First-principles data

Compound	Space group	Functional	Remark	Largest site-resolved magnetic moment [Bohr magnetons]	Volume magnetization μ0M [T]	Magnetic energy difference ΔE = E_other − EFM (lowest-energy other order) [meV per magnetic atom]
CaVF₆	Fm3̄m, no. 225	r²SCAN+U	the magnetic order is undecided	0.79	0.08	0.0